Computed values

[rigid-ion Morse (force field)] alpha-PbO2-type GeO2, ε_biax = -2% in the (010) plane: E_strain = 13.42 meV/atom, average in-plane normal stress (+ tensile, − compressive) = -11.75 GPa
[PET-MAD-S 1.6 (machine-learned potential)] YSn2 (Cmcm), ε_biax = +2.4% in the (001) plane: E_strain = 8.535 meV/atom, average in-plane normal stress (+ tensile, − compressive) = 2.098 GPa
[MACE-MPA-0 (machine-learned potential)] SmFe2C2 (I4/mmm), ε_biax = +1.5% in the (100) plane: E_strain = 5.344 meV/atom, average in-plane normal stress (+ tensile, − compressive) = 4.794 GPa
[MACE-MPA-0 (machine-learned potential)] Cu2CdHfSe4 (I-42m), uniaxial strain ε = +0.5% along [001]: E_strain = 0.061 meV/atom, uniaxial stress (tension positive) = 0.159 GPa
[optB86b-vdW] Mg2BeZn2Te5 (I-4m2), uniaxial strain ε = -2.4% along [110]: E_strain = 1.740 meV/atom, uniaxial stress (tension positive) = -0.754 GPa
[PET-OMat-S (machine-learned potential)] Ni2CuSn (Fm-3m), applied [110]–[001] shear of +1.5%: E_strain = 0.798 meV/atom, τ = 1.287 GPa
[SevenNet-l3i5 (machine-learned potential)] SiGeS4 (I-4), -3% biaxial strain in the (100) plane: E_strain = 7.836 meV/atom, average in-plane normal stress (+ tensile, − compressive) = -1.799 GPa
[MACE-MPA-0 (machine-learned potential)] K6OSe2 (P-3m1), +4.5% shear strain between [1-100] and [0001]: E_strain = 2.319 meV/atom, τ = 0.547 GPa
[DFT (PBEsol)] Ruddlesden-Popper Ba2SnO4, applied [110]–[001] shear of +4.5%: E_strain = 4.423 meV/atom, τ = 1.947 GPa
[EAM (force field)] Ti3Co5Al4 (Pmm2), ε_biax = +1.5% in the (010) plane (remark: doubtful: it relaxed to a cell whose proportions differ from the given one's by over 8%): E_strain = 3.353 meV/atom, average in-plane normal stress (+ tensile, − compressive) = 2.302 GPa
[PET-OMat-S+D3(BJ) (machine-learned potential)] C14H12O8S4 (P-1), +3.6% strain along the [100] axis, no transverse cell relaxation: E_strain = 1.171 meV/atom, uniaxial stress (tension positive) = 0.904 GPa
[DFT (PBEsol)] Ga2Al6N6AsP (Cm), +3% uniaxial strain along [100]: E_strain = 8.863 meV/atom, uniaxial stress (tension positive) = 7.330 GPa
[SevenNet-0 (machine-learned potential)] Ba2ZrS2Te2 (I4/mmm), uniaxial strain ε = +1.5% along [001]: E_strain = 0.869 meV/atom, uniaxial stress (tension positive) = 0.556 GPa
[PET-OMat-S (machine-learned potential)] MnFe14Co (Cmmm), uniaxial strain ε = -0.5% along [100]: E_strain = 0.145 meV/atom, uniaxial stress (tension positive) = -0.828 GPa
[SevenNet-0 (machine-learned potential)] KGdTe2 (R-3m), uniaxial strain ε = +0.5% along [1-100]: E_strain = 0.087 meV/atom, uniaxial stress (tension positive) = 0.154 GPa
[DFT (PBEsol)] Ba2IrPtIn4 (Amm2), +2% uniaxial strain along [010], other dimensions held: E_strain = 3.391 meV/atom, uniaxial stress (tension positive) = 2.173 GPa